Simulation summary

At the transition-state theory on r2SCAN+rVV10 level, the etch step (*O)3SiF + HCl(g) → (*O)2SiClF + *OH (HCl breaking the Si-O back bond) on a-SiO2, surface OH number density = 4.1 per nm² (bonded neighbors of one Si in the initial state: F (1.59 Å), O (1.60 Å), O (1.63 Å), O (1.63 Å), lateral cell area 1.45 nm²) (remark: this method missed its lab check on barriers; one patch of a glass that a learned potential made; one site of one small amorphous model; the reference surface relaxed to a lower form; the surface is metastable, as it has a lower form) shows a log10 of the rate of crossing the barrier in s⁻¹ (from the gas at 1 Torr, per free site, 25 °C) of -14.8, a log10 of the rate of crossing the barrier in s⁻¹ (from the gas at 1 Torr, per free site, 250 °C) of -7.4, a log10 of the rate of crossing the barrier in s⁻¹ (from the gas at 1 Torr, per free site, 600 °C) of -3.3, a log10 of the rate constant of crossing the barrier in s⁻¹ (from the adsorbed state, 25 °C) of -12.0, a log10 of the rate constant of crossing the barrier in s⁻¹ (from the adsorbed state, 250 °C) of -1.6 and a log10 of the rate constant of crossing the barrier in s⁻¹ (from the adsorbed state, 600 °C) of 3.9. At the RPBE//rev-vdW-DF2 level, cyclo[CH2CH2CH2CH2CH2CH2CH2CH]/PtSi(011), Si-terminated (axes b < a < c) (remark: the same calculation in rev-vdW-DF2 missed its lab check) shows a formation energy (against CH4(g) and H2(g)) of 6.84 eV. At the DD-r2SCAN level, N incorporated on the O sublattice next to N incorporated on the O sublattice (N_O–N_O) in alpha-Al2O3 in R-3c, no. 167 (lowest-energy structure taken separately for each charge) (remark: the supercell may bias an open shell's anisotropy; not checked against measurements) shows a slope of the formation energy with tensile biaxial strain in the (001) plane (charge +1, Fermi level at the valence band top) of -105 meV/%, a slope of the formation energy with tensile strain under uniaxial stress along [100] (charge +1, Fermi level at the valence band top, minimum over orientations) of -55 meV/% and a slope of the formation energy with tensile strain under uniaxial stress along [100] (charge +1, Fermi level at the valence band top, maximum over orientations) of -12 meV/%. At the ωB97M-V//ωB97X-D3(BJ) level, gaseous OsOF4 (name: tetrafluorooxoosmium) (remark: not checked against measurements) shows a vertical electron affinity of 2.67 eV, an adiabatic electron affinity of 3.48 eV and an anion vertical detachment energy of 4.17 eV. According to scalar-relativistic PBE0, an isolated system of one neutral krypton atom and one neutral technetium atom (lowest-energy electronic solution found, vs. two non-interacting atoms) (remark: not checked against measurements) has an interaction energy (2.2 Å apart) of 1.777 eV, an interaction energy (2.4 Å apart) of 0.854 eV, an interaction energy (2.6 Å apart) of 0.422 eV, an interaction energy (2.8 Å apart) of 0.214 eV and an interaction energy (3 Å apart) of 0.110 eV. At the LDA + Landauer transport level, Co substituting for Ru at the Σ3 (111)[1-10] symmetric tilt grain boundary in CsCl-type RuAl (areal solute density 1.62 atoms/nm²) (remark: the same calculation in r2SCAN missed its lab check on pure metals' clean boundaries; the functionals differ widely on the added resistance; what a magnetic solute adds depends strongly on the functional; the functionals differ on the solute's moment; may not be converged; its magnetic state is unsure) shows a specific resistance added to the clean boundary's of -0.18 fΩ m², a specific resistance of 1.31 fΩ m², a mean electron reflection probability of 64.6 % and a Landauer conductance per area of 0.4923 ×10¹⁵ S/m². At the r2SCAN-D4//ωB97X-D3(BJ) level, the gas-phase dissociative electron attachment e⁻ + TaCl2Br → TaCl2 + Br⁻ (remark: not checked against measurements; a ground state's spin is unsure) shows a thermochemical threshold energy at 0 K of 0.83 eV. According to PBE0-D3(BJ), the gas-phase reaction Ag(C5Me5) → Ag + C5Me5 has a shortest Ag-C distance to the leaving ligand in the reactant of 2.176 Å, a longest Ag-C distance to the leaving ligand in the reactant of 3.453 Å, a total Wiberg-Mayer bond order to the leaving ligand of 0.88, a relaxed force constant of the bond that breaks of 119 N/m, a Bader charge on the leaving ligand in the reactant of -0.28 e and an electronic dissociation energy to unrelaxed fragments of 146 kJ/mol. At the RPBE on r2SCAN+rVV10 geometries level, Cr adatom on freestanding 1H-MoS2 (monolayer) with one Mo atom substituted by Nb (remark: the same calculation in r2SCAN+rVV10 missed its lab check) shows a binding energy (at its deepest site, against the free atom, positive if bound) of 2.47 eV, an energy relative to the free atom (at the transition state for passing through) of 1.35 eV, an energy relative to an adatom on the pristine sheet (at its deepest site) of -1.63 eV and an energy relative to an adatom on the pristine sheet (at the transition state for passing through) of 2.19 eV. According to rev-vdW-DF2, adsorbed Si3H8 on Sc–Si-terminated ScSi(010) (lattice constants ordered c < a < b) (remark: this method missed its lab check on binding energies; some starts fell apart, so it may be short-lived) has a harmonic free energy of adsorption at 10 Pa (200 °C) of -0.83 eV, a harmonic free energy of adsorption at 10 Pa (300 °C) of -0.51 eV and a harmonic free energy of adsorption at 10 Pa (400 °C) of -0.19 eV. At the ωB97M-V/C-PCM//B3LYP-D4 level, the reaction of the HF2⁻ anion with In(OH)2(H2O)–AsH2 (model compound for InAs) that cleaves the In–As linkage in water (3 extra explicit H2O, [etchant] = 1 M, incoming ligand coordinates to the metal first) (remark: this method missed its lab check; includes the metal's uptake of water; the metal may hold too few waters) shows a Gibbs energy of the reactant complex relative to the separated reactants (25 °C) of -10.3 kJ/mol, a Gibbs energy of the first transition state relative to the separated reactants (In-F forms, 25 °C) of 0.9 kJ/mol, a Gibbs energy of the first intermediate relative to the separated reactants (with the bond whole and a new group other than water on the metal, 25 °C) of -23.9 kJ/mol, a Gibbs energy of the second transition state relative to the separated reactants (H transfer, 25 °C) of 65.3 kJ/mol, a Gibbs energy of the second intermediate relative to the separated reactants (with the bond whole and a new group other than water on the metal, 25 °C) of 22.9 kJ/mol and a Gibbs energy of the third transition state relative to the separated reactants (In-F forms, 25 °C) of 66.4 kJ/mol. According to r²SCAN, monoclinic HfO2, space group P21/c, with Y on 3.12% and Nb on 3.12% of cation sites (stress-free, Hf30YNbO64 SQS supercell, one configuration) (remark: not checked against measurements) has a mean optical permittivity of 4.59. According to RPBE on r2SCAN geometries, Ta_Al at the (111) SISF in Al3Sc in Pm-3m, no. 221 (one half-crystal displaced by 1/3[-1-12] relative to the other) (remark: not checked against measurements) has a segregation energy (on the site nearest the fault plane, negative if bound) of -0.154 eV and a segregation energy (on the lowest site near the fault, negative if bound) of -0.154 eV. According to CCSD(T)//ωB97X-D3(BJ), the gas-phase dissociative ionization e⁻ + Ba(OH) → Ba⁺ + OH + 2 e⁻ (remark: not checked against measurements) has a thermochemical threshold energy at 0 K of 9.63 eV. At the r2SCAN+rVV10 with HSE06 band edges level, La incorporated on the Sb sublattice (La_Sb) in rhombohedral Sb2Te3 in R-3m, no. 166 (remark: this method missed its lab check) shows an only stable charge of 0.00 e. According to r2SCAN+rVV10, polar Pca2₁ ZrO2 with cation-site fractions of 3.12% Ca and 6.25% Ta (stress-free, Zr29Ta2CaO64 SQS supercell, one configuration) has an effective coordination number of O of 3.4 and a mean bond length of O of 2.138 Å. According to RPBE//rev-vdW-DF2, the elementary step CH3NC(CH3)(O)NCH3* + * → CH3NC(CH3)O* + CH3N* on Ru(10-15) (remark: not checked against measurements) has a reaction energy (each species adsorbed separately) of -2.40 eV. According to HSE06, the In vacancy (V_In) in bixbyite In2O3 (charge +1, spin 1, on the In site with 6 O at a mean 2.19 Å, about C1 symmetry, nucleus: In with 6 O at 2.07 to 2.29 Å, 2.29 Å from the atom with the most spin) (remark: a lower, rearranged state exists; the state is in doubt; the isotropic part lacks core polarization) has an isotropic ¹¹⁵In hyperfine coupling a of -36.3 MHz and an axial ¹¹⁵In hyperfine coupling b (A∥ = a + 2b) of -0.55 MHz. At the LAK on r2SCAN geometries level, an In atom (bonded to 6 O; 3.26 Å from the defect) at an O vacancy (charge 0; the missing O was bonded to 3 In; nearest metals In at 1.4 Å, In at 2.1 Å, In at 2.4 Å, In at 3.3 Å and In at 3.3 Å) in non-crystalline In-Zn oxide of metal composition In:Zn = 2:1 (remark: such values missed their lab check, which had only other elements; a learned potential made the glass) shows a quadrupole coupling C_Q of ¹¹⁵In of 178 MHz. At the B2GP-PLYP-D3(BJ)//ωB97X-D3(BJ) level, the gas-phase ion-pair formation e⁻ + MoOF4 → MoOF3⁺ + F⁻ + e⁻ (remark: not checked against measurements) shows a thermochemical threshold energy at 0 K of 10.04 eV. At the LDA level, wurtzite ZnO doped with 50% Mg on the cation sites (Zn24Mg24O48 SQS (one configuration), (0001) film strained biaxially by 0%, homogeneous +P to -P or reverse switching through the layered hexagonal structure) (remark: the same calculation in r2SCAN+rVV10 missed its lab check; real films switch at far lower fields) shows an intrinsic coercive field from the path's steepest slope (forward) of 22.6 MV/cm and an intrinsic coercive field from the path's steepest slope (backward) of 22.9 MV/cm. At the LAK on r2SCAN geometries level, an O atom (bonded to 2 In and 1 Ga; 2.82 Å from the defect) at an O vacancy (charge 0; the missing O was bonded to 3 In and 1 Zn; nearest metals In at 1.5 Å, In at 2.0 Å, In at 2.4 Å, Zn at 2.5 Å and Zn at 3.1 Å) in InGaZnO4 in the amorphous phase (remark: such values missed their lab check; a learned potential made the glass) shows a quadrupole coupling C_Q of ¹⁷O of 3.25 MHz. At the HSE06 on r2SCAN geometries level, an Al atom inserted into amorphous HfSiO4 (EF halfway between the valence and conduction band edges) (remark: not checked against measurements; a learned potential made the glass) shows a most stable charge state of 3 e. At the transition-state theory on r2SCAN+rVV10 level, the reaction [CHO2]* + Ru(tmm)(CO)3 → [CHO2]Ru(tmm)(CO)2* + CO (Ru(tmm)(CO)3 = tricarbonyl(trimethylenemethane)ruthenium) at a full inhibitor layer of HCOOH (bound by HCOOH + NH2* → CHO2* + NH3; 4.3 per nm²) on amorphous Si3N4 with 4.3 NH2 and 4.3 NH per nm² (1.16 nm² cell, gas at 10 Pa) (remark: not checked against measurements; an unconfirmed saddle; its edge-sharing tetrahedra may be unusually reactive; one patch of a glass that a learned potential made; the slab has a lower form; with estimated vibrations) shows a log10 of the prefactor of the reaction from the adsorbed state in s⁻¹ (250 °C) of 13.5 and a log10 of the rate constant of the reaction from the adsorbed state in s⁻¹ (250 °C) of -4.2. At the RPBE on r2SCAN geometries level, Ti-site Ru at a (001) planar stacking fault (SF) in TiSi2 in Fddd, no. 70 (shift vector 1/4[110], axes chosen so that b is shortest, a intermediate and c longest) (remark: not checked against measurements) shows a segregation energy (on the site nearest the fault plane, negative if bound) of -0.130 eV. According to PBE0-D3(BJ)//ωB97X-D3(BJ), the gas-phase dissociative ionization e⁻ + SnH2(PMe3) → SnH(PMe3)⁺ + H + 2 e⁻ (remark: not checked against measurements) has a thermochemical threshold energy at 0 K of 8.47 eV. At the optB88-vdW//rev-vdW-DF2 level, an adlayer of CO on Si-terminated hexagonal MoSi2(10-11) (1.07 nm² cell) (remark: not checked against measurements; the surface itself rearranges) shows a mean adsorption energy per adsorbate (negative if bound) (11.2 per nm²) of -0.67 eV. At the r2SCAN+rVV10 level, initially bare m-ZrO2(-111) at an oxygen replacement density of 3.0 nm⁻², with 2 Br taking the place of each O (simulation cell with a 1.33 nm² cross-section parallel to the surface) shows a shift of the vacuum level from the unmodified surface (against the potential deep in the slab) of 1.25 eV. At the r²SCAN level, an In atom (bonded to 6 O; 3.53 Å from the defect) at an O vacancy (charge +2; the missing O was bonded to 3 In; nearest metals In at 1.9 Å, In at 2.2 Å, In at 2.6 Å, In at 3.5 Å and In at 3.7 Å) in amorphous In-Ga-Zn oxide (In:Ga:Zn = 10:1:1) (remark: not checked against measurements; a learned potential made the glass; the structure isn't a minimum in HSE06; includes a lasting rearrangement of the glass; without the cell's charged background, about 0.2 eV higher per unit of positive charge; with the core hole its sign may differ) shows an initial-state In 1s binding-energy shift (relative to its element's mean in the defect-free film) of -0.41 eV and an initial-state In 1s binding-energy shift (relative to the same atom without the defect) of -0.53 eV. At the PBEsol level, a 6-atom Al cluster on Pt(111) (unreacted with the surface) (remark: the same calculation in r2SCAN+rVV10 missed its lab check; rests on an intact structure that is metastable against reacting with the surface) shows an energy of the heaped or upright form less the flat-lying form of 1.73 eV. At the r2SCAN on r2SCAN+rVV10 geometries level, intact adsorbed HfCl4 on clean Ge(100)-p(2×2) with buckled dimers (surface coverage 0.78 nm⁻²) shows a shift of the vacuum level by the adsorbate (relative to the adsorbate-free surface) of 0.45 eV. At the r2SCAN+rVV10 level, a Ge atom (in GeH3; bonded to 3 H, and to 3 Mo of the surface) of reacted GeH4 (split into GeH3 (on Mo) and H (on Mo)) on Mo(110)-(2×1)-O (θ = 1/2, 3-fold hollow sites) (surface coverage 0.89 nm⁻²) (remark: other products may be lower) shows a shortest bond length Ge-H of 1.53 Å, a longest bond length Ge-H of 1.74 Å, a shortest bond length Ge-Mo (to the surface) of 2.65 Å, a longest bond length Ge-Mo (to the surface) of 3.00 Å and a height above the adsorbate-free surface's top heavy atom of 1.2 Å.